Simulation summary

- orthorhombic AlAgMg in Cmcm, no. 63, on the lattice of MgCuAl: DFT (PBEsol) (remark: doubtful: a control may not isolate what it is meant to, or may not be quite as described) EPC constant λ 0.427, conduction-electron mean free path at room temperature 11.62 nm
- monoclinic AgBS2 in C2/c, no. 15: HSE06 hybrid DFT (remark: doubtful: it relaxed to a cell whose proportions differ from the given one's by over 8%) formation energy from the elements -0.3 eV/atom
- V2CGe in R3m: rSCAN volume 12 Å^3/atom
- tetragonal ordered NaMgAs0.5Sb0.5 in P4mm, no. 99: DFT (PBEsol) (remark: doubtful) static dielectric constant ε0 18
- GaSc2Al3N6 in P3m1: DFT-LDA CBM effective mass 0.44 mₑ
- CaCu2GaAl in I-4m2: PET-OMAD-S (machine-learned potential) polycrystalline shear modulus in the Voigt-Reuss-Hill approximation 31.06 GPa, Young's modulus (Voigt–Reuss–Hill average) 81.68 GPa, elastic modulus C11 111.9 GPa, elastic modulus C12 40.66 GPa, elastic modulus C13 62.18 GPa, elastic modulus C33 112.1 GPa
- rhombohedral AgScSe2 in R3m, no. 160, +3% uniaxial strain along [0001]: DFT (PBEsol) (remark: doubtful) static dielectric constant ε0 20
- NbO in Pm-3m, +3% biaxial strain in the (110) plane: r2SCAN meta-GGA minimum optical phonon frequency ω_min at the Γ point (imaginary modes negative) 84.20 1/cm